Computed values

With GGA-PBE, we obtain for LiAuSb in #216 (+1.5% uniaxial strain along [110]) a volume of 22.2 Å³/atom.
Calculations on WMoSi₄ in #65 with LDA yield a lowest optical phonon at the zone centre (negative if imaginary) of 178.9 cm⁻¹.